[HSE06] KAsF6 (space group R-3m, rhombohedral), (11-20) facet, 15.0 Å slab: calculated band-gap energy = 8.14 eV
[r2SCAN+rVV10] CoAsS (space group Pca21, orthorhombic), (010) facet, 16.5 Å slab: ionisation energy = 5.12 eV
[HISS] InAu2Bi (space group Pm, monoclinic), neutral interstitial Au (Au_i), 24 atoms per supercell: D(E) averaged from about 0.4 eV below to about 0.4 eV above E_F = 0.309 states/eV per atom
[SG4] InSb-IV (space group Cmcm), Cu substituting for In (site 2 of 2), 1 in 12 (remark: doubtful: it includes the strain energy of another functional's geometry): substitutional energy = 0.77 eV
[r2SCAN+SOC] Ag2CdGeS4 (space group I-42m, tetragonal), neutral Cd vacancy (V_Cd), 32-atom cell, μ_i = μ_i(pure element) (remark: doubtful: it includes the strain energy of another functional's geometry): defect formation energy = 3.01 eV
[HSE06] Ti2In3 (space group P4/m, tetragonal), (110) facet, 9.5 Å slab: calculated band-gap energy = 0.00 eV
[MS-PBEl] ZrFe4Si2 (space group P42/mnm, tetragonal), (001) facet, 9.2 Å slab (remark: doubtful: it includes the strain energy of another functional's geometry): surface energy σ = 2.28 J/m²
[PBEsol+DMFT] MoFeRhNi (space group I-4m2, tetragonal), (100) facet, 3.6 Å slab: largest local d moment surviving at long times in the paramagnet = 1.898 μB, max. d-shell μ_inst = 2.442 μB
[r2SCAN] CoPtNiSi3 (space group R3m), neutral Pt-on-Ni antisite, 24-atom cell: D(E) averaged from about 0.4 eV below to about 0.4 eV above E_F = 0.452 states/eV per atom
[r2SCAN] Ag6Al (space group R-3, rhombohedral), neutral antisite Ag on the Al sublattice (Ag_Al), 28 atoms per supercell: average nearest-neighbor outward relaxation at the defect site = 0.025 angstrom, largest atomic shift in the host crystal = 0.030 angstrom
[r2SCAN] ordered Rb1.5Na0.5WO4 (space group P-3m1, trigonal), W-site Ta (Ta_W), substituted fraction x = 1/6 (remark: doubtful: two programs disagree under PBEsol): substitutional energy = 1.44 eV
[WC] Hf2TaZr3GaBi2 (space group Amm2, orthorhombic) (remark: doubtful: it includes the strain energy of another functional's geometry): energy of mixing ΔE_mix (reference states: Hf3Zr3GaBi2 and Ta3Zr3GaBi2, both in space group P-62m) = -3.512 meV/atom